{"compound": "YPtSn(10-10)", "space_group": "#189", "system": "6.4 Å thin film", "method": "PBEsol", "remark": "doubtful", "DOS near E_F (about ±0.2 eV) [states/eV per atom]": 0.687}
{"compound": "ordered Ta₀.₂Nb₀.₈Mo", "space_group": "#123", "method": "PBEsol", "c33 [GPa]": 411.5, "c44 [GPa]": 69.56, "VRH Poisson's ratio": 0.331, "polycrystalline P-wave velocity [km s⁻¹]": 5.822, "polycrystalline transverse sound velocity [km s⁻¹]": 2.924, "Debye temperature Θ_D from the average sound velocity [K]": 385.1}
{"compound": "EuLaI₄", "space_group": "#15", "system": "Cl incorporated on the I sublattice (site 2 of 2), 1/16 substitution", "method": "HSE06", "degree of spin polarisation around E_F [%]": 19.28, "M_tot per cell [μB]": 28.63, "largest atomic spin magnetic moment [μB]": 6.992}
{"compound": "MgGaVS₃Se", "space_group": "#8", "method": "AM05", "net spin moment [μB/atom]": 0.29}
{"compound": "IrB3", "space_group": "P63/mmc", "system": "neutral Ir vacancy, 32-atom cell", "method": "optB88-vdW", "DOS near E_F (about ±0.4 eV) [states/eV per atom]": 0.317}
{"compound": "W2Mo3S2Se8", "system": "Ta substituting for W (next to 6 Se) in a sheet, 16.7% Ta", "method": "r2SCAN", "z_max − z_min of the atomic positions [Å]": 3.531, "average distance from the impurity site to the 6 nearest atoms [Å]": 2.570, "relative change in area per atom [%]": 0.429}
{"compound": "Cs₃TaS₂Se₂", "space_group": "#42", "method": "LDA", "electron effective mass m* [m_0]": 0.91}
{"compound": "PbSn2S2Se", "space_group": "Cmc21", "method": "rev-vdW-DF2", "remark": "doubtful: it includes the strain energy of another functional's geometry", "formation energy from the elements [eV atom⁻¹]": -0.55}